{"formula": "Si0.5Ge0.5(100)-(2×1):Cl surface with one Cl bonded to each dimer atom", "case": "recoil ejection of SiCl from the surface, SiCl launched as a whole with 7.69 eV along the outward normal, its Si having 3 bonds to surface Ge and lying 2.03 Å below the outermost atom, 1.22 nm² surface cell, T = 0 K, single trajectory", "xc": "r2SCAN molecular dynamics", "largest displacement in the slab (as the SiCl comes clear) [Å]": 0.86}
{"formula": "initially bare Si(100), with buckled dimers (p(2×2)), then modified (added HCl: 0.8 per nm²)", "case": "recoil ejection of SiCl from the surface, kick along the outward normal to the group SiCl as a whole, which has 3 Si-Si bonds to the surface and whose Si lies 1.94 Å below the highest atom, 1.18 nm² cell at 0 K, one trajectory after a recoil of 9.184 eV", "xc": "r2SCAN molecular dynamics", "largest displacement in the slab (as the SiCl comes clear) [Å]": 1.80}